First-principles data

compound & symmetry & functional & remark & largest site-resolved magnetic moment [μ_B] & μ$_{0M}$ [T] & energy by which FM order is favored over the best competing order [meV per magnetic atom] \\
\hline
monoclinic EuGaF$_{5}$ & P2$_{1}$ & r2SCAN+rVV10 & the magnetic order is undecided & 6.81 & 0.95 & 0.0 \\
Al3CrO6 & R3 & GGA-PBE & - & 2.37 & 0.00 & -3 \\